According to DFT-LDA, Ba₂OsBiO₆ (R3̄, #148) (uniaxial [11̄00] strain of +1.5%, laterally clamped) (remark: not the ground state) has a theoretical electronic band gap of 0.00 eV.

At the DFT (PBEsol) level, ScAg₂Ga (P4/mmm, #123) shows a theoretical electronic band gap of 0.00 eV.

According to LAK, Ti₆PdIn (Pm3̄, #200) has a theoretical electronic band gap of 0.00 eV.

According to HISS, InSn (Fddd, #70) has a theoretical electronic band gap of 0.00 eV. Experiment gives InSn (phase not stated) a band gap of 0 eV (a metal, no gap).

At the BEEF-vdW level, BaFeO₃ (Pm3̄m, #221) (ε_biax = -2.25% in the (001) plane) shows a theoretical electronic band gap of 0.00 eV.

At the HSE12 level, La₂Rh₄NiPdB₂ (I4/mmm, #139) shows a theoretical electronic band gap of 0.00 eV.

At the HSE06 hybrid DFT level, BaPtZnIn (Cm) shows a theoretical electronic band gap of 0.00 eV.

According to HSE06 hybrid DFT, Ge₇C₃ (Imm2, #44) has a theoretical electronic band gap of 0.00 eV.

At the HSE06 hybrid DFT level, Sc₃N₂ (P3̄m1, #164) shows a theoretical electronic band gap of 0.00 eV.

At the DFT (PBEsol) level, ZrPtGe (F4̄3m, #216) (under 3 GPa pressure) shows a theoretical electronic band gap of 1.28 eV.

According to HSE12s, ordered Sn₀.₂₅Si₀.₇₅ (R3̄m, #166) has a theoretical electronic band gap of 0.62 eV.

According to HSE06 hybrid DFT, Tl3IBr2 (Immm) has a theoretical electronic band gap of 2.72 eV.